With r2SCAN+rVV10, we obtain for monoclinic Nb2TaMnS6 [P21] a density ρ of 5.49 g/cm³, a formation energy ΔEcp relative to the most competing phases of 125 meV per atom, a cohesive energy of the solid of 5.58 eV atom⁻¹ and a density of states at the Fermi level of 0.06 per eV per atom. Calculations on orthorhombic lithium nitridoferrate(III) [Cmce] with r²SCAN yield a density ρ of 3.18 g/cm³, a formation energy ΔEcp relative to the most competing phases of 11 meV per atom and a cohesive energy of the solid of 3.72 eV atom⁻¹. Calculations on monoclinic MoAu4O4 [P2/c] with r²SCAN yield a density ρ of 11.90 g/cm³, a formation energy ΔEcp relative to the most competing phases of 44 meV per atom, a cohesive energy of the solid of 4.31 eV atom⁻¹ and a density of states at the Fermi level of 0.23 per eV per atom. Calculations on orthorhombic Ni4Si3 [Pmc21] with r²SCAN yield a density ρ of 6.63 g/cm³, a formation energy ΔEcp relative to the most competing phases of 20 meV per atom, a cohesive energy of the solid of 5.14 eV atom⁻¹ and a density of states at the Fermi level of 0.34 per eV per atom. Calculations on tetragonal magnesium bismuthate [P42/mnm] with r2SCAN+rVV10 yield a density ρ of 7.88 g/cm³, a formation energy ΔEcp relative to the most competing phases of 13 meV per atom and a cohesive energy of the solid of 4.12 eV atom⁻¹. Calculations on orthorhombic InGeSi [Cmcm] with r²SCAN yield a density ρ of 5.14 g/cm³, a cohesive energy of the solid of 3.62 eV atom⁻¹ and a density of states at the Fermi level of 0.18 per eV per atom. With r²SCAN, we obtain for tetragonal MnMgCsSb2 [P42/mmc] a density ρ of 4.52 g/cm³, a formation energy ΔEcp relative to the most competing phases of 34 meV per atom, a cohesive energy of the solid of 2.65 eV atom⁻¹ and a density of states at the Fermi level of 0.30 per eV per atom. With r2SCAN+rVV10, we obtain for MoO2F2 [Pmn21] (no spin) a density ρ of 3.03 g/cm³ and a cohesive energy of the solid of 5.08 eV atom⁻¹. In the lab, MoO2F2 (phase not stated) shows a density of 3.494 g/cm³ (298 K). Calculations on monoclinic AcSbS3 [P21/c] with r2SCAN+rVV10 yield a density ρ of 5.62 g/cm³, a formation energy ΔEcp relative to the most competing phases of -31 meV per atom and a cohesive energy of the solid of 4.64 eV atom⁻¹. With r2SCAN+rVV10, we obtain for trigonal SnMg2PBr3 [P-3m1] a density ρ of 4.15 g/cm³, a formation energy ΔEcp relative to the most competing phases of 22 meV per atom, a cohesive energy of the solid of 3.35 eV atom⁻¹ and a density of states at the Fermi level of 0.10 per eV per atom. With r²SCAN, we obtain for La3Ru [Pnma] a density ρ of 6.90 g/cm³, a formation energy ΔEcp relative to the most competing phases of 25 meV per atom, a cohesive energy of the solid of 4.77 eV atom⁻¹ and a density of states at the Fermi level of 1.04 per eV per atom. With r2SCAN+rVV10, we obtain for MgIrAs2Se6 [P21] a density ρ of 6.50 g/cm³ and a formation energy ΔEcp relative to the most competing phases of 80 meV per atom. With r²SCAN, we obtain for triclinic Cu3GeO5 [P-1] a density ρ of 6.20 g/cm³, a formation energy ΔEcp relative to the most competing phases of 41 meV per atom and a cohesive energy of the solid of 4.39 eV atom⁻¹. Calculations on triclinic HfGaScO5 [P-1] with r²SCAN yield a density ρ of 6.08 g/cm³, a formation energy ΔEcp relative to the most competing phases of 31 meV per atom and a cohesive energy of the solid of 6.68 eV atom⁻¹. Calculations on orthorhombic HfCdBi2S6 [Pbcn] (nonmagnetic calculation) with r2SCAN+rVV10 yield a density ρ of 6.57 g/cm³ and a cohesive energy of the solid of 4.03 eV atom⁻¹. Calculations on monoclinic WRh2O7 [P21] with r2SCAN+rVV10 yield a density ρ of 7.72 g/cm³, a formation energy ΔEcp relative to the most competing phases of 47 meV per atom, a cohesive energy of the solid of 5.49 eV atom⁻¹ and a density of states at the Fermi level of 0.28 per eV per atom.